Computed values

Q: What does r²SCAN give for Cu2HgSiSe3S (space group Cm) (at T = 300 K)?
A: The median heat-carrier MFP is 53 nm, the median speed of heat-carrying phonons is 1.8 km s⁻¹ and the median τph (heat carriers) is 27 ps.

Q: What does r²SCAN give for Na5Ho4Si4O16F (space group I-4)?
A: The high-frequency dielectric constant is 2.96, the lattice contribution to the permittivity ε_latt is 8.35, the index of refraction (n) is 1.72, the Δn is 0.014, the electronic zero-frequency reflectivity R(0) is 0.070 and the αel is 33.5 Å³ per formula unit.